DFT results

crystal & space group & system & method & remark & result \\
\hline
AlIr & No. 221 & bromine trapped by the iridium vacancy, bromine with 8 Al and 5 Ir in its coordination shell & r2SCAN meta-GGA & the real crystal is probably full of vacancies, unlike this ideal one & Bader charge on Br -1.03 e; volume of the Br atom's Bader basin 18.8 Å^3 \\
WC & P-6m2 & Br trapped at a vacancy of W, Br next to 6 C and 2 W & r2SCAN meta-GGA & - & Bader charge on Br 0.14 e; volume of the Br atom's Bader basin 14.1 Å^3 \\
TaN & No. 189 & bromine trapped by the nitrogen vacancy, bromine with 5 Ta and 6 N in its coordination shell & r2SCAN meta-GGA & - & Bader charge on Br -0.85 e; volume of the Br atom's Bader basin 16.2 Å^3 \\
excess bromine atom in a-Ti42Si8N50 & - & one supercell, lowest-energy site, Ti at 2.50, 2.60, 2.71, 2.84 and 3.12 Å & r2SCAN meta-GGA & a most stable site has a host atom moved to another place, and a lower one may have been missed; a learned potential made the glass & Br Bader charge -0.74 e; approximate partial atomic volume of bromine 13.5 Å^3; largest displacement magnitude among host atoms (on N) 2.22 Å \\
Ir(111), with a quarter layer of O in fcc hollows (2×2) & - & Br atom (in Br3Ti; bonded to Ti, and to Ir of the surface; one of 2 alike) of reacted TiBr4 (split into Br3Ti (on Ir and O) and Br (on Ir)), coverage 0.98 per nm² & r²SCAN on r²SCAN+rVV10 geometries & other products may be lower & Bader charge on Br in the ground state -0.35 e; final-state Bader charge of Br, including the core-hole charge 0.08 e; increase in the adsorbate's Bader electron population with the core hole (an overestimate of the charge transfer) 0.66; spread of the Br 3d5/2 initial-state shifts across like atoms (highest minus lowest) 0.22 eV \\
Br/Si(100)-(2×1) (1 ML, one Br per dimer atom) & - & surface Br atom (bonded to Al of the adsorbate; 2.8 Å above the adsorbate-free surface's top heavy atom) beside reacted AlMe2Cl (split into CH3AlBrCl (with Br from the slab, with no bond to the surface) and CH3 (on Si)), 0.85 nm⁻² coverage & r²SCAN on r²SCAN+rVV10 geometries & other products may be lower & Bader charge on Br in the ground state -0.78 e; final-state Bader charge of Br, including the core-hole charge 0.03 e \\